Simulation summary

According to DFT (r2SCAN), Fe diffusing by the vacancy mechanism in dimolybdenum carbide (Mo2C) [Pbcn] (on Mo's site, paired with a vacancy of Mo, axes a < c < b) (remark: not checked against measurements; activation energies built on it missed their lab check) has a migration barrier (along [100]) of 2.64 eV, a upper bound on the migration barrier (in all three dimensions) of 2.69 eV and a top of the highest hop in which the guest moves (above the lowest guest-vacancy pair) of 1.75 eV.

At the DFT (r2SCAN) level, polar orthorhombic Hf0.5Zr0.5O2 (space group 29) with a cation-site Ce fraction of 12.5% ((111) film at +2% biaxial strain, one quasi-random Hf14Zr14Ce4O64 cell, uniform polarization reversal with oxygen crossing the cation planes, through Pbcm) (remark: not checked against measurements) shows a switching barrier of 168.5 meV per formula unit, an energy of the reversed state relative to the start, with the dopants left in place of -7.9 meV per formula unit and a spontaneous polarization (half the charge switched along c) of 76.4 μC/cm².

At the DFT (LDA) level, orthorhombic Pca2₁ ZrO2 ((011) film at -2% biaxial strain, uniform polarization reversal with the polar and spacer layers swapping roles) (remark: not checked against measurements) shows a switching barrier of 30.4 meV per formula unit and a spontaneous polarization (half the charge switched along c) of 59.8 μC/cm².

According to ωB97M-V//ωB97X-D3(BJ), the gas-phase oxidative addition Ru(Me-amd)2(CO) + CH3OH → RuH(Me-amd)2(CH3O)(CO) (Me-amd: N,N'-dimethylacetamidinate) (remark: this method missed its lab check on transition metals' reaction enthalpies; the path may end in a higher isomer of the product) has a reaction enthalpy at 298 K of 27.1 kJ/mol, a Gibbs energy of reaction at 100 °C and 1 bar of 100.2 kJ/mol, a Gibbs energy of reaction at 200 °C and 1 bar of 118.4 kJ/mol, a Gibbs energy of reaction at 300 °C and 1 bar of 136.1 kJ/mol and a Gibbs energy of reaction at 400 °C and 1 bar of 153.4 kJ/mol.